Simulation summary

crystal; symmetry; system; method; result
MnInGaTe4; I-4, #82; on the lattice of MgInGaTe4; DFT (PBEsol); calculated bandgap energy 0.19 eV
LaCN2Br; P2_1/m, #11; -; r2SCAN50; calculated lowest direct bandgap 7.492 eV